Simulation summary

At the vdW-DF2 level, CF2(ads) on clean Rh(111) (adsorbed as the whole molecule, 1.01 per square nanometre) shows a shortest adsorbate–surface C–Rh distance of 2.07 Å.
According to rev-vdW-DF2, CHCCHCC on the Al/Rh-terminated (110) surface of RhAl has a shortest C-Rh distance (adsorbate C, surface Rh) of 2.03 Å, a shortest C-Al distance (adsorbate C, surface Al) of 2.15 Å, a longest C–C bond in the adsorbed species of 1.43 Å and an adsorbate C–H bond length of 1.10 Å.